Computed values

We ran HSE06 hybrid DFT on Ca3Ag2F8 [No. 10] and found that its minimum interatomic distance is 2.233 angstrom. We ran r2SCAN meta-GGA on LaSbP2(010) surface [No. 8] (t_film = 7.9 Å) (remark: doubtful: the cells may differ in a second way, such as a distortion that only some of them made, so their differences needn't come from the stated change) and found that its minimum interatomic distance is 2.398 angstrom. We ran HSE06 hybrid DFT on Cd3ZnS3Se [Cm] and found that its minimum interatomic distance is 2.378 angstrom. When Sc4STe5 [No. 12] is calculated with r2SCAN meta-GGA, the minimum interatomic distance is 2.776 angstrom. We ran r2SCAN meta-GGA on In2TeMoO8 [Cmmm] (remark: doubtful: the cell's symmetry or starting geometry may have kept it from a lower structure) and found that its minimum interatomic distance is 1.902 angstrom. We ran r2SCAN meta-GGA on OsSbTe [P21/c] and found that its minimum interatomic distance is 2.607 angstrom. We ran HSE06 hybrid DFT on Cs2Al2P2S [No. 12] and found that its minimum interatomic distance is 2.288 angstrom. We ran r2SCAN meta-GGA on HfWO4(100) surface [No. 129] (t_film = 5.3 Å) (remark: doubtful: the cells may differ in a second way, such as a distortion that only some of them made, so their differences needn't come from the stated change) and found that its minimum interatomic distance is 2.005 angstrom. We ran HSE06 hybrid DFT on FeBi2SnO6 [No. 14] and found that its minimum interatomic distance is 2.065 angstrom. We ran r2SCAN meta-GGA on Rh3NiB2 [C2/m] and found that its minimum interatomic distance is 2.064 angstrom. We ran DFT (PBEsol) on Co3Pt2Ni4 [No. 12] and found that its minimum interatomic distance is 2.435 angstrom. We ran r2SCAN meta-GGA on Mg2Au2Ag3 [No. 12] and found that its minimum interatomic distance is 2.791 angstrom. When Pd5Te [C2/m] is calculated with r2SCAN meta-GGA, the minimum interatomic distance is 2.585 angstrom. We ran r2SCAN meta-GGA on Ti6Ni2N [C2/m] and found that its minimum interatomic distance is 2.065 angstrom. When Ge3Te4 [No. 12] is calculated with r2SCAN meta-GGA, the minimum interatomic distance is 2.817 angstrom. We ran r2SCAN meta-GGA on InGa3N2As2 [No. 8] and found that its minimum interatomic distance is 1.968 angstrom. When Mg3Hf2TiN6 [No. 12] is calculated with HSE06 hybrid DFT, the minimum interatomic distance is 2.098 angstrom. When ZrSi2O6 [C2/c] is calculated with HSE06 hybrid DFT, the minimum interatomic distance is 1.610 angstrom. We ran r2SCAN meta-GGA on CdAs2 [No. 14] and found that its minimum interatomic distance is 2.422 angstrom. When TiGa2F8 [No. 12] is calculated with HSE06 hybrid DFT, the minimum interatomic distance is 1.865 angstrom. When Mg2Cd3STe4 [No. 8] is calculated with HSE06 hybrid DFT, the minimum interatomic distance is 2.540 angstrom. When B4P2AsSb [No. 8] is calculated with HSE06 hybrid DFT, the minimum interatomic distance is 1.928 angstrom. When BaMg3Ga2 [No. 12] is calculated with r2SCAN meta-GGA, the minimum interatomic distance is 2.497 angstrom. We ran DFT (PBEsol) on BaRhPdBi2 [No. 11] and found that its minimum interatomic distance is 2.699 angstrom.